Computed values

Compound & Symmetry & System & Functional & Result \\
\hline
Mg4Rh5Zn & P4/mmm & neutral Mg vacancy (8-fold site), 40-atom cell & HISS & DOS near E$_F$ (about ±0.4 eV) 0.358 states/eV per atom \\
cubic Rh$_3$Ir & Pm$\bar{3}$m, No. 221 & - & hybrid DFT (HSE06) & DOS near E$_F$ (about ±0.4 eV) 0.882 states/eV per atom \\
Zr4IrPt7Ag4 & C2 & far pair & DFT (r2SCAN) & DOS near E$_F$ (about ±0.4 eV) 0.361 states/eV per atom \\
tetragonal Sn$_2$Co$_4$ScGe$_4$ & I$\bar{4}$2m, No. 121 & - & HSEsol & DOS near E$_F$ (about ±0.4 eV) 0.338 states/eV per atom \\
orthorhombic SnCuMgS$_4$ & Imma, No. 74 & - & DFT (r2SCAN) & DOS near E$_F$ (about ±0.4 eV) 0.666 states/eV per atom \\
tetragonal Cu$_4$Sc$_3$Y & P4/mmm, No. 123 & - & DFT (r2SCAN) & DOS near E$_F$ (about ±0.4 eV) 0.693 states/eV per atom \\
tetragonal Pt$_3$VLa$_2$Si$_4$ & P$\bar{4}$m2, No. 115 & Si$_{Pt}^{0}$ (5-fold site), 30-atom cell & r²SCAN+rVV10 & DOS near E$_F$ (about ±0.4 eV) 0.409 states/eV per atom; spin polarisation of the electronic states near the Fermi level 17.53 %; net spin magnetisation per cell 6.291 Bohr magnetons; highest spin magnetic moment among all atomic sites 2.015 Bohr magnetons \\
monoclinic Ti$_4$Ge$_2$AlPb & P2/m, No. 10 & - & LDA+SOC & DOS near E$_F$ (about ±0.4 eV) 0.611 states/eV per atom \\